Calculated properties

- PbWO₃ (Cmmm): SevenNet-0 (machine-learned potential) bulk modulus 154 GPa
- β1-Cu₃Al, -0.5% uniaxial strain parallel to [111]: r²SCAN N(E) within ~0.2 eV of E_F 0.253 states/eV per atom, avg. Fermi velocity v_F 12.30 10⁵ m/s, strain energy E_s 0.330 meV atom⁻¹, uniaxial stress (+ tensile, − compressive) -1.487 GPa
- lead dibromide (Pnma), at the lattice parameters of PbCl₂: HSE computed VBM–CBM gap 4.00 eV
- Ni₅AgP (P4/mmm): GGA-PBEsol N(E) within ~0.2 eV of E_F 0.926 states/eV per atom
- Be4OsGe (F-43m): optPBE-vdW cell volume per atom 9.9 A^3/atom
- C₆H₁₄Se₅ (C2), at p = 3 GPa: HSE12s computed minimum direct band gap 4.093 eV
- SnGe₅S₂Se₄ (C2/m): PET-MAD-S 1.6 (machine-learned potential) E_form -0.20 eV/atom
- Al₇As₃Sb₄ (R3), at the lattice parameters of Ga₇As₃Sb₄: SOGGA11 computed VBM–CBM gap 0.78 eV
- TiMnPtZn (I4̄m2): HSE maximum site-projected spin moment 4.204 μ_B
- MgPb₂SSe₂ (Cmc2₁): LDA computed VBM–CBM gap 1.01 eV
- Sr₂AuZn (P2₁/m), (001) biaxial strain, ε = +1.5%: r²SCAN a 6.390 Å, lattice parameter b 4.589 Å, c 8.921 Å, density 5.918 g/cc, average nearest-neighbor distance 2.991 Å, minimum first-shell distance around Zn 2.712 Å
- PbSbSe₂I (C2/m), at p = 1.5 GPa: HSE a 14.25 Å, lattice parameter b 4.141 Å, c 10.69 Å, density 6.469 g/cc, average nearest-neighbor distance 2.837 Å, minimum first-shell distance around I 3.158 Å
- YAg₂In₂ (I4/mmm): HSE min. optical phonon freq. at Γ (imag. as negative) 65.32 cm-1
- Hf4ZrSe10, sheet, +0.75% biaxial strain in its plane: r²SCAN average nearest-neighbor distance 2.682 Å, thickness t measured between outermost atomic centres 3.087 Å, minimum first-shell distance around Zr 2.703 Å, longest Zr bond length in the first coordination shell 2.703 Å
- MnCo₂InN (P4/mmm), +1.6% uniaxial deformation along [001], cell otherwise fixed: PBEsol+DMFT long-time d-shell moment in the paramagnet (maximum over sites) 2.807 μ_B, largest instantaneous d-shell moment m_inst 3.132 μ_B
- K2SrZn2S4 (C2/m): PET-MAD-S 1.6 (machine-learned potential) min. optical phonon freq. at Γ (imag. as negative) 56.21 cm-1